DFT results

- ZrBr (zirconium monobromide) [P4/nmm]: PBE net magnetic moment μ 0.00 μB/atom
- SrCrO2 [P4/mmm]: r2SCAN+U net magnetic moment μ 0.00 μB/atom